- MgPbSSe (R3m), (11$\bar{2}$0) face, 6.0 Å film: PBE E$_{vac}$ − E$_{CBM}$ 3.56 eV
- wurtzite CdS, (11$\bar{2}$0) face, 10.3 Å film: PBE+D3(BJ) E$_{vac}$ − E$_{CBM}$ 4.26 eV; vs observed: CdS (P63mc): electron affinity 4.5 eV (n-type)
- HfZrO4 (C2/m), (100) surface, 17.7 Å film: PBEsol (remark: doubtful: the cells may differ in a second way, such as a distortion that only some of them made, so their differences needn't come from the stated change) E$_{vac}$ − E$_{CBM}$ 3.18 eV
- SnMg$_{2}$Br$_{6}$ (C2/m), two-dimensional (2D) nanosheet, 1 layer: revPBE+D3(BJ) E$_{vac}$ − E$_{CBM}$ 3.30 eV
- SnHfO$_{4}$ (Cmmm), (100) face, 10.1 Å film: LDA E$_{vac}$ − E$_{CBM}$ 6.32 eV
- monoclinic AlGaO$_{3}$, (001) face, 16.7 Å film: PBE E$_{vac}$ − E$_{CBM}$ 4.70 eV
- AlInAsSb (P3m1), (11$\bar{2}$0) face, 13.0 Å film: HSEsol E$_{vac}$ − E$_{CBM}$ 3.93 eV
- Cd$_{2}$SeTe (P3m1), (11$\bar{2}$0) face, 11.1 Å film: PBEsol E$_{vac}$ − E$_{CBM}$ 4.18 eV
- Mg2H2O3 (P-3m1), sheet, 1 layer: revTPSS E$_{vac}$ − E$_{CBM}$ 0.83 eV
- Ta3N5 (Cmcm), (001) surface, 10.2 Å film: WC E$_{vac}$ − E$_{CBM}$ 3.48 eV
- beta-Si$_{3}$N$_{4}$ (P6$_{3}$/m), (0001) face, 4.4 Å film: rev-vdW-DF2 E$_{vac}$ − E$_{CBM}$ 4.74 eV; vs observed: Si3N4 (amorphous): electron affinity 2.1 eV
- InGaAlAs3 (P3m1), (11-20) surface, 6.2 Å film: PBEsol+D3 E$_{vac}$ − E$_{CBM}$ 4.85 eV
- ZnS, (10$\bar{1}$0)-oriented slab, about 13 Å thick, with O for the outermost S: r2SCAN E$_{vac}$ − E$_{CBM}$ 3.69 eV
- In2GaSe3 (P1), sheet, 2 layers: r²SCAN+D3(BJ) E$_{vac}$ − E$_{CBM}$ 4.19 eV
- AlGaN$_{2}$ (P4/mmm), (110) face, 10.3 Å film: PBEsol E$_{vac}$ − E$_{CBM}$ 3.73 eV
- TiO$_{2}$(B) (C2/m), (100) face, 11.7 Å film: HSE03 E$_{vac}$ − E$_{CBM}$ 4.29 eV; vs observed: TiO2 (rutile, P42/mnm): electron affinity 4 eV (single crystal, derived from Au barrier height, assuming effective mass 9 m0, Au Schottky barrier)